{"compound": "fcc Cu Σ17(410)[001] STGB with a solute Al atom", "system": "substituting for Cu 1.1 Å from the boundary plane, one solute atom per 0.79 nm²", "method": "r²SCAN", "remark": "this method missed its lab check", "solute segregation energy, referenced to a substitutional site in bulk Cu (negative values favour segregation) [eV]": 0.04}